DFT (PBEsol) predicts that Ga3AlO6 (Cm) (+1.5% uniaxial strain along [001]) has a CBM effective mass of 0.25 m₀.